Calculated properties

an unbroken Hf-O bond near the interface of monoclinic HfO2(001) on top of amorphous SiO2 (0.1 Å into the monoclinic HfO2 from interface 2, total charge 0, reaction: among the atoms of Hf-O + H2, a step that breaks Si-O and H-H and forms Si-H, Si-O and O-H) was studied in r2SCAN (remark: one path at one site in one model; a more direct path may be much lower; only H's modes are counted; not checked against measurements), where its ΔE_ZPE‡ (forward, H) equals 0.121 eV, its ZPE correction to the forward barrier (D) equals 0.086 eV, its change in reverse barrier height due to zero-point energy, H case equals -0.109 eV, its ZPVE correction to the reverse reaction barrier with D equals -0.077 eV, its reaction-energy shift from zero-point motion for ¹H equals 0.231 eV and its change in reaction energy due to zero-point energy, deuterated equals 0.163 eV.
an N dangling bond (backed by two Si and one Ga) near the interface of Si3N4 on the polar faces of Al0.25Ga0.75N (1.4 Å into the amorphous Si3N4 from interface 1, the metal face, (0001), of Al0.25Ga0.75N against Si3N4, total charge 0, reaction: N-H → bare N + H on a nearby anion) was studied in r2SCAN (remark: one path at one site in one model; a route with other bond changes is lower; only H's modes are counted; not checked against measurements), where its ΔE_ZPE‡ (forward, H) equals -0.156 eV, its ZPE correction to the forward barrier (D) equals -0.110 eV, its change in reverse barrier height due to zero-point energy, H case equals -0.144 eV, its ZPVE correction to the reverse reaction barrier with D equals -0.102 eV, its reaction-energy shift from zero-point motion for ¹H equals -0.012 eV and its change in reaction energy due to zero-point energy, deuterated equals -0.008 eV.
an O vacancy near the interface of HfO2 on GaN(0001) (1.5 Å into the amorphous HfO2 from interface 2, the N face, (000-1), of GaN against HfO2, total charge +1, reaction: H in the O vacancy → the vacancy + H on a nearby anion) was studied in r2SCAN (remark: one path at one site in one model; only H's modes are counted; not checked against measurements), where its ΔE_ZPE‡ (forward, H) equals -0.057 eV, its ZPE correction to the forward barrier (D) equals -0.040 eV, its change in reverse barrier height due to zero-point energy, H case equals -0.152 eV, its ZPVE correction to the reverse reaction barrier with D equals -0.107 eV, its reaction-energy shift from zero-point motion for ¹H equals 0.095 eV and its change in reaction energy due to zero-point energy, deuterated equals 0.067 eV.
the •Ge≡Ge3 defect near the SiO2/Ge(001) interface (1.1 Å into the Ge from interface 2, total charge +1, reaction: Ge-H + H in a bond of the channel → bare Ge + H2) was studied in r2SCAN (remark: one path at one site in one model; only H's modes are counted; not checked against measurements), where its ΔE_ZPE‡ (forward, H) equals -0.061 eV, its ZPE correction to the forward barrier (D) equals -0.043 eV, its change in reverse barrier height due to zero-point energy, H case equals 0.001 eV, its ZPVE correction to the reverse reaction barrier with D equals 0.001 eV, its reaction-energy shift from zero-point motion for ¹H equals -0.062 eV and its change in reaction energy due to zero-point energy, deuterated equals -0.044 eV.
a Si dangling bond (backed by two Si and one O) near the interface of HfSiO4 on Si(001) (0.7 Å into the Si from interface 1, the upper (001) face of Si against HfSiO4, total charge +1, reaction: Si-H → bare Si + H in a nearby bond) was studied in r2SCAN (remark: one path at one site in one model; only H's modes are counted; the same calculation in HSE06 missed its lab check), where its ΔE_ZPE‡ (forward, H) equals -0.069 eV, its ZPE correction to the forward barrier (D) equals -0.049 eV, its change in reverse barrier height due to zero-point energy, H case equals -0.062 eV, its ZPVE correction to the reverse reaction barrier with D equals -0.044 eV, its reaction-energy shift from zero-point motion for ¹H equals -0.007 eV and its change in reaction energy due to zero-point energy, deuterated equals -0.005 eV.
Within r2SCAN, an ordinary Si-Si bond near the interface between SiO2 and Si(001) (model 2) (1.9 Å into the Si from interface 1, total charge 0, reaction: Si-Si + NH3 → Si-NH2 + H-Si) (remark: one path at one site in one model; an end point may not be fully relaxed; more than one step, with one saddle converged; the path dips below its start; only H's modes are counted; not checked against measurements) is found to have a ΔE_ZPE‡ (forward, H) of -0.178 eV, a ZPE correction to the forward barrier (D) of -0.126 eV, a change in reverse barrier height due to zero-point energy, H case of -0.048 eV, a ZPVE correction to the reverse reaction barrier with D of -0.034 eV, a reaction-energy shift from zero-point motion for ¹H of -0.129 eV and a change in reaction energy due to zero-point energy, deuterated of -0.091 eV.
Within r2SCAN, an O vacancy near the interface of SiO2 on the polar faces of Al0.25Ga0.75N (3.0 Å into the amorphous SiO2 from interface 1, the metal face, (0001), of Al0.25Ga0.75N against SiO2, total charge 0, reaction: Si-Si + H2O → Si-OH + H-Si) (remark: one path at one site in one model; may include a change elsewhere in the stack; only H's modes are counted; not checked against measurements) is found to have a ΔE_ZPE‡ (forward, H) of -0.147 eV, a ZPE correction to the forward barrier (D) of -0.104 eV, a change in reverse barrier height due to zero-point energy, H case of -0.087 eV, a ZPVE correction to the reverse reaction barrier with D of -0.061 eV, a reaction-energy shift from zero-point motion for ¹H of -0.060 eV and a change in reaction energy due to zero-point energy, deuterated of -0.043 eV.
Within r2SCAN, an O vacancy near the interface of amorphous La2O3 on amorphous HfO2 (0.5 Å into the amorphous HfO2 from interface 1, total charge 0, reaction: the O vacancy + H2 → 2 H on its cations) (remark: one path at one site in one model; may include a change elsewhere in the stack; a lower spin state wasn't relaxed; only H's modes are counted; not checked against measurements) is found to have a ΔE_ZPE‡ (forward, H) of -0.084 eV, a ZPE correction to the forward barrier (D) of -0.059 eV, a change in reverse barrier height due to zero-point energy, H case of -0.022 eV, a ZPVE correction to the reverse reaction barrier with D of -0.015 eV, a reaction-energy shift from zero-point motion for ¹H of -0.062 eV and a change in reaction energy due to zero-point energy, deuterated of -0.044 eV.
Within r2SCAN, an unbroken Si-N bond near the Si3N4-on-Si(001) interface (1.7 Å into the amorphous Si3N4 from interface 2, total charge 0, reaction: among the atoms of Si-N + H2, a step that breaks H-H and forms Si-H and N-H) (remark: one path at one site in one model; a more direct path may be much lower; only H's modes are counted; not checked against measurements) is found to have a ΔE_ZPE‡ (forward, H) of 0.003 eV, a ZPE correction to the forward barrier (D) of 0.002 eV, a change in reverse barrier height due to zero-point energy, H case of -0.114 eV, a ZPVE correction to the reverse reaction barrier with D of -0.081 eV, a reaction-energy shift from zero-point motion for ¹H of 0.117 eV and a change in reaction energy due to zero-point energy, deuterated of 0.083 eV.
Within r2SCAN, regular network Al-O bond near the interface of a-SiO2 with an a-Al2O3 overlayer (0.6 Å into the amorphous Al2O3 from interface 1, total charge 0, reaction: among the atoms of Al-O + HF, a step that breaks Al-O, Al-O, Al-F and O-H and forms Al-F, Al-F, O-H and O-H) (remark: one path at one site in one model; a more direct path may be much lower; only H's modes are counted; not checked against measurements) is found to have a ΔE_ZPE‡ (forward, H) of -0.031 eV, a ZPE correction to the forward barrier (D) of -0.022 eV, a change in reverse barrier height due to zero-point energy, H case of 0.004 eV, a ZPVE correction to the reverse reaction barrier with D of 0.003 eV, a reaction-energy shift from zero-point motion for ¹H of -0.035 eV and a change in reaction energy due to zero-point energy, deuterated of -0.025 eV.
V_O near the SiO2/relaxed Si0.25Ge0.75(001) interface (0.1 Å into the Si0.25Ge0.75 from interface 1, total charge 0, reaction: Si-Si + H2 → Si-H + H-Si) was studied in r2SCAN (remark: one path at one site in one model; may include a change elsewhere in the stack; the reactants have a lower arrangement; only H's modes are counted; not checked against measurements), where its ΔE_ZPE‡ (forward, H) equals 0.008 eV, its ZPE correction to the forward barrier (D) equals 0.006 eV, its change in reverse barrier height due to zero-point energy, H case equals -0.079 eV, its ZPVE correction to the reverse reaction barrier with D equals -0.056 eV, its reaction-energy shift from zero-point motion for ¹H equals 0.087 eV and its change in reaction energy due to zero-point energy, deuterated equals 0.062 eV.
a Ge dangling bond backed by two Si and one Ge near the interface of SiO2 on relaxed Si0.5Ge0.5(001) (0.5 Å into the Si0.5Ge0.5 from interface 2, total charge 0, reaction: Ge-H + NH3 → Ge-NH2 + H2) was studied in r2SCAN (remark: one path at one site in one model; an end point may not be fully relaxed; the path dips below its start; only H's modes are counted; not checked against measurements), where its ΔE_ZPE‡ (forward, H) equals -0.141 eV, its ZPE correction to the forward barrier (D) equals -0.099 eV, its change in reverse barrier height due to zero-point energy, H case equals -0.040 eV, its ZPVE correction to the reverse reaction barrier with D equals -0.029 eV, its reaction-energy shift from zero-point motion for ¹H equals -0.100 eV and its change in reaction energy due to zero-point energy, deuterated equals -0.071 eV.
Within r2SCAN, an As_2O≡Ga• centre near the interface of Al2O3 on Ga-terminated GaAs(001) (0.8 Å into the GaAs from interface 1, the upper cation-terminated (001) face of GaAs against Al2O3, total charge 0, reaction: among the atoms of Ga-H + HF, a step that breaks Ga-H, Al-O, Al-O, O-Al and F-H and forms Ga-O, O-Al, O-Al, Al-F, Al-F, Al-O, Al-O and H-H) (remark: one path at one site in one model; a more direct path may be much lower; the start is hardly a minimum; the products have a lower arrangement; only H's modes are counted, with one too many at the saddle; not checked against measurements) is found to have a ΔE_ZPE‡ (forward, H) of 0.001 eV, a ZPE correction to the forward barrier (D) of 0.001 eV, a change in reverse barrier height due to zero-point energy, H case of 0.073 eV, a ZPVE correction to the reverse reaction barrier with D of 0.051 eV, a reaction-energy shift from zero-point motion for ¹H of -0.072 eV and a change in reaction energy due to zero-point energy, deuterated of -0.051 eV.
Within r2SCAN, a Si dangling bond (backed by two Si and one Ge, a model of the Pb1 centre) near the interface of SiO2/Si0.75Ge0.25(001) strained to Si (1.0 Å into the Si0.75Ge0.25 from interface 1, total charge 0, reaction: Si• + NH3 → Si-NH2 + H) (remark: one path at one site in one model; the bonds that change differ from those named; the released atom ends up bonded, not free; only H's modes are counted; not checked against measurements) is found to have a ΔE_ZPE‡ (forward, H) of -0.195 eV, a ZPE correction to the forward barrier (D) of -0.138 eV, a change in reverse barrier height due to zero-point energy, H case of -0.077 eV, a ZPVE correction to the reverse reaction barrier with D of -0.054 eV, a reaction-energy shift from zero-point motion for ¹H of -0.119 eV and a change in reaction energy due to zero-point energy, deuterated of -0.084 eV.
Within r2SCAN, V_O near the interface of orthorhombic Hf0.5Zr0.5O2 with its (100) face on amorphous Al2O3 (0.1 Å into the orthorhombic Hf0.5Zr0.5O2 from interface 2, total charge +1, reaction: H in the O vacancy → the vacancy + H on a nearby anion) (remark: one path at one site in one model; the reactants have a lower arrangement; the products have a lower arrangement; only H's modes are counted, with one too many at the saddle; not checked against measurements) is found to have a ΔE_ZPE‡ (forward, H) of -0.022 eV, a ZPE correction to the forward barrier (D) of -0.016 eV, a change in reverse barrier height due to zero-point energy, H case of -0.124 eV, a ZPVE correction to the reverse reaction barrier with D of -0.088 eV, a reaction-energy shift from zero-point motion for ¹H of 0.101 eV and a change in reaction energy due to zero-point energy, deuterated of 0.072 eV.
a Ge dangling bond (backed by two Ge and one O) near the interface of HfO2 on Ge(001) (0.4 Å into the Ge from interface 2, the lower (001) face of Ge against HfO2, total charge 0, reaction: Ge-H + H2O → Ge-OH + H2) was studied in r2SCAN (remark: one path at one site in one model; an end point may not be fully relaxed; may include a change elsewhere in the stack; more than one step, with one saddle converged; the path dips below its start; only H's modes are counted; not checked against measurements), where its ΔE_ZPE‡ (forward, H) equals -0.158 eV, its ZPE correction to the forward barrier (D) equals -0.112 eV, its change in reverse barrier height due to zero-point energy, H case equals -0.030 eV, its ZPVE correction to the reverse reaction barrier with D equals -0.022 eV, its reaction-energy shift from zero-point motion for ¹H equals -0.127 eV and its change in reaction energy due to zero-point energy, deuterated equals -0.090 eV.